Crystal; System; Functional; Remark; Result
(CH3)2NNH2* fragmentation step giving N(CH3)2* + NH2* on an Ru(0001) slab; -; harmonic transition-state theory on r2SCAN+rVV10//rev-vdW-DF2; the same calculation in rev-vdW-DF2 missed its lab check on barriers; "log10(k_f/s⁻¹) at 200 °C 9.3; log10(k_f/s⁻¹) at 300 °C 10.0; log10(k_f/s⁻¹) at 400 °C 10.5; base-10 logarithm of the per-site reverse rate constant in s⁻¹ at 300 °C and unit coverages -4.8; log₁₀ of the surface reaction probability per collision from the gas phase at 300 °C 0.0"
reaction NH3* + F* → NH2* + HF* on Mo(110) precovered with 10.7 F per nm²; 1.12 nm² cell; harmonic transition-state theory on RPBE//rev-vdW-DF2; "the layer rearranges into a higher form than its reference, and a lower one may exist; the layer has a lower arrangement that the search missed"; "log10 of the forward reaction rate per site in s⁻¹ at unit coverages and 200 °C 0.4; log10 of the forward reaction rate per site in s⁻¹ at unit coverages and 300 °C 2.5; log10 of the forward reaction rate per site in s⁻¹ at unit coverages and 400 °C 4.0"
the reaction RhCl(CO)2* → Rh(CO)2* + Cl* on Rh(111) precovered with 6.0 NH per nm²; 1.01 nm² cell; harmonic transition-state theory on optB88-vdW//rev-vdW-DF2; "the same calculation in rev-vdW-DF2 missed its lab check on clean surfaces' barriers; the layer rearranges into a higher form than its reference, and a lower one may exist; the barrier may be too high, as the path starts above the reactants' lowest state; the saddle has no imaginary mode on a rigid slab; may be too fast, as any rise to the separated fragments isn't counted"; "log10(k_f/s⁻¹) at 200 °C 6.7; log10(k_f/s⁻¹) at 300 °C 7.9; log10(k_f/s⁻¹) at 400 °C 8.8"
reaction Ir(hfac)* + O* → Ir* + CF3C(O)2CHC(CF3)O* on Ir(111); hfac: hexafluoroacetylacetonate; harmonic transition-state theory on RPBE//rev-vdW-DF2; "the saddle is only one stage's, and another may be higher; DFT didn't follow the whole path"; "log10 of the forward reaction rate per site in s⁻¹ at unit coverages and 200 °C -25.3; log10 of the forward reaction rate per site in s⁻¹ at unit coverages and 300 °C -19.0; log10 of the forward reaction rate per site in s⁻¹ at unit coverages and 400 °C -14.6; base-10 logarithm of the per-site reverse rate constant in s⁻¹ at 300 °C and unit coverages -2.8"